Computed values

We ran RPBE//r²SCAN+rVV10 on the etch step (*Si)SiCl3 + HCl(g) → *SiH + SiCl4(g) (HCl breaking the last Si-Si back bond; once the site has reacted with 2 Cl2; Ge in place of one of the site's Si neighbours) on Si(100) 2×1 with both atoms of every dimer bearing one Cl (periodic surface cell, 1.18 nm² in area) (remark: r2SCAN+rVV10 missed its lab check on barriers; a barrierless path may exist; a higher saddle may lie on the way; a lower path may exist; includes the strain of a crowded layer; other bonds change too; the saddle covers only a later part of the step) and found that its activation barrier (from the start of the path) is 2.26 eV and its transition-state energy (relative to the separated reactants) is -0.45 eV.
We ran HSE06-D3(BJ)//r²SCAN+rVV10 on the etch step (*O)SiF3 + SF4(g) → *OSF3 + SiF4(g) (SF4 breaking the last Si-O back bond; once the site has reacted with 2 HF) on α-cristobalite SiO$_2$(101) at a single-silanol coverage of 4.9 groups/nm² (simulation box with 1.63 nm² in-plane area) (remark: r2SCAN+rVV10 missed its lab check on barriers) and found that its activation barrier (from the adsorbed state) is 1.19 eV, its transition-state energy (relative to the separated reactants) is 0.71 eV and its reverse barrier (from the adsorbed products) is 0.74 eV.